Calculated properties

Within r2SCAN, Zn₅Sc₃ [Cmmm, No. 65] is found to have a wavenumber of the lowest-lying optical phonon at the Brillouin zone centre (negative if imaginary) of 20.09 1/cm.